First-principles data

1. Rb2CrI5 (Cm): r²SCAN+U+rVV10 average volume per atom 43.4 A^3/atom
2. MgHgZn2S4 (No. 121): DFT (r2SCAN) band gap pressure coefficient 50.6 meV/GPa, calculated volumetric deformation potential of the energy gap -3.44 eV, calculated volume deformation potential of the minimum direct band gap -3.44 eV, bulk modulus under hydrostatic loading 68.0 GPa
3. CaRu2Ge2 (Fddd): DFT (r2SCAN) average Bader volume of Ca 14.6 Å³, average Bader volume of Ru 22.1 Å³, average Bader volume of Ge 19.2 Å³
4. NaCo2(SO3)2(OH)·H2O (No. 2): r²SCAN+U+rVV10 elastic tensor component C44 18.3 GPa, elastic tensor component C55 24.6 GPa, elastic tensor component C66 28.2 GPa, elastic tensor component C14 -10.8 GPa, elastic tensor component C15 3.1 GPa, elastic tensor component C16 7.5 GPa
5. Dy2TmN3 (No. 164): DFT (r2SCAN) (remark: 4f levels left out) hull distance 5 meV/atom, volumetric mass density 10.38 g/cm3
6. Ba2RhO4 (I4/mmm): DFT (r2SCAN) logarithmic derivative of the magnetic moment with respect to volume 0.06, bulk modulus under hydrostatic loading 118 GPa
7. half-Heusler HfIrBi (No. 216): DFT (r2SCAN) average Bader volume of Hf 15.1 Å³, average Bader volume of Ir 25.8 Å³, average Bader volume of Bi 25.2 Å³
8. ZnSeO4 (No. 63): r²SCAN shifted to the HSE06 gap n_∞ 1.82, ε_∞ 3.32, n(589 nm) 1.85, long-wavelength birefringence 0.023, Δn(589 nm) 0.020, Abbe number V_d 43
9. Zr2Ir2BiSb (Pm): r²SCAN shifted to the HSE06 gap calculated excess of the optical onset over the energy gap 0.05 eV, photon energy hν at the 10 per micron onset of direct absorption 2.33 eV, direct absorption coefficient at 589 nm 6.6 per μm, ideal solar cell efficiency for a 0.5 μm thick absorber with direct absorption only 28.6 %
10. SrRh2SnP (No. 129): DFT (r2SCAN) shortest Rh–P distance 2.31 Å, shortest Rh–Sn distance 2.73 Å, shortest Sr–Rh distance 3.21 Å
11. InBi (Immm): r²SCAN+rVV10 EFG V_zz (In) -5.27 ×10²¹ V/m², asymmetry parameter of the electric field gradient at In 0.55, In NQCC (absolute value) 98.3 MHz, highest NQR transition frequency for In 16.0 MHz, EFG V_zz (Bi) 29.4 ×10²¹ V/m², asymmetry parameter of the electric field gradient at Bi 0.84
12. Na2SrPuS4 (No. 10): DFT (r2SCAN) average volume per atom 24.4 A^3/atom